| Crystal | System | Method | Remark | Result |
|---|---|---|---|---|
| clean Ru(0001) | band of the bend of CH bonded to two C and Co (mixed with the skeletal bend at CH bonded to two C and Co; the 6th highest in wavenumber of 6 such; 5 modes per cell) at the reacting site after the step CoCp(CO)2 → Co(C5H5)(CO)* + CO*, lateral cell size 1.0 nm² | r2SCAN+rVV10 | such values missed their lab check in r2SCAN+rVV10; the product may have lower forms | intensity-weighted average harmonic wavenumber 840 cm-1; ν̃_harm with H replaced by ²H 673 cm-1 |
| amorphous In-Zn mixed oxide with a molar In-to-Zn ratio of 5:1 | mean spectrum of 8 random O atoms, sample 1, generated by quenching, no defect introduced, smeared by 1 eV, energy axis anchored to the peak position measured for ZnO | r2SCAN with half a core hole | not checked against measurements; a learned potential made the glass | oxygen K-edge photoabsorption cross section at peak 1 of 2 1.07 Mb; O K-edge XAS intensity at the top of peak 2 of 2 (as a cross section) 0.89 Mb |
| the reaction CH3CH2OH* → CH3CH2O* + H* on Mo(110) precovered with 10.7 O per nm² | 1.12 nm² cell | harmonic transition-state theory on rev-vdW-DF2 | this method missed its lab check on clean surfaces' barriers; the layer has a lower arrangement that the search missed; any barrier to entering the layer is left out | log10 of the probability of reaction per impinging gas molecule at 300 °C, provided the layer does not block it 0.0 |
| the reaction HCOOH* → HCO* + OH* on Ir(111) precovered with 1.9 (Cp) per nm² | 1.61 nm² cell | RPBE//rev-vdW-DF2 | the layer has a lower arrangement that the search missed; the clean surface's cell may differ in width | ETS(covered) − ETS(clean), both relative to the gas phase 0.12 eV |